DFT results

one-shot HSE06 on r2SCAN+rVV10 orbitals and geometries run on freestanding (011)-oriented Hf0.5Zr0.5O2 thin film 8 cation layers thick, cut from the ferroelectric orthorhombic Pca2_1 phase, polar axis c, Hf and Zr in alternate planes, with 1 × (O replaced by NH) on each face per 37 Å² cell, faces named by its polarization as cut (remark: not checked against measurements; the film left that phase as it relaxed, and what it became depends on the search; sensitive to the arrangement of H; the k-mesh can miss a band edge) finished: ionisation energy (polarization's positive face) = 6.03 eV, ionisation energy (polarization's negative face) = 6.06 eV, electron affinity (polarization's positive face) = 1.24 eV, electron affinity (polarization's negative face) = 1.27 eV, calculated band gap (counting any surface states) = 4.8 eV
r2SCAN+rVV10 run on freestanding (111)-oriented HfO2 thin film 6 cation layers thick, cut from the ferroelectric orthorhombic Pca2_1 phase, polar along c, both faces bare (remark: not checked against measurements; the k-mesh can miss a band edge) finished: ionisation energy (polarization's positive face) = 4.54 eV, ionisation energy (polarization's negative face) = 7.25 eV, electron affinity (polarization's positive face) = 2.20 eV, electron affinity (polarization's negative face) = 4.91 eV, calculated band gap (counting any surface states) = 2.3 eV